DFT results

1. Fe₉Co₇ (No. 221), -2.4% uniaxial strain along [110]: DFT-PBE computed energy band gap 0.0 eV
2. Sc₃LaB (No. 221): RPBE computed energy band gap 0.0 eV
3. spinel zinc thiochromite: revPBE (remark: doubtful: so small a gap may close between the k-points) computed energy band gap 0.0 eV
4. Na₉Pb₄ (No. 63): optB88-vdW computed energy band gap 0.0 eV
5. W₂SSeTe₂ (No. 156), +3% biaxial strain in the (0001) plane: GLLB-SC computed energy band gap 0.2 eV
6. hexagonal boron nitride, -0.75% biaxial strain in the (0001) plane: GW (G0W0@PBE) computed energy band gap 5.0 eV; vs experimental value: unstrained BN (hexagonal, P63/mmc): band gap 6.4 eV (approximate)
7. GeSi₃O₈ (No. 10): PBE0@PBE computed energy band gap 6.8 eV
8. InScSTe₂, two-dimensional crystal, +1% biaxial strain in its plane: LAK computed energy band gap 0.8 eV
9. Zn₃PAs (No. 67): DFT-r2SCAN computed energy band gap 0.0 eV
10. Hf₂Ti₂CN₃ (No. 8), +1.6% biaxial strain in the (001) plane: DFT-PBEsol computed energy band gap 0.0 eV
11. Sn₂TiSiO₈ (No. 35): PBE0 computed energy band gap 4.5 eV
12. Mo₃ReS₅Se₃ (No. 6), +1.5% biaxial strain in the (001) plane: r²SCAN+rVV10 computed energy band gap 0.0 eV
13. t-zirconia, -1.5% biaxial strain in the (001) plane: GW (G0W0@PBE) computed energy band gap 5.7 eV; vs experimental value: unstrained ZrO2 (tetragonal, P42/nmc): band gap 5.8 eV
14. GeSb₂SeTe₃, two-dimensional crystal: HSE06@PBE computed energy band gap 0.5 eV
15. sulfur (No. 152): DFT-PBEsol computed energy band gap 1.9 eV; vs experimental value: S (orthorhombic, Fddd): band gap 2.6 eV
16. tetragonal barium titanate, -2% uniaxial strain along [100]: DFT-HSE06 computed energy band gap 3.3 eV; vs experimental value: unstrained BaTiO3 (P4mm): band gap 3.15 eV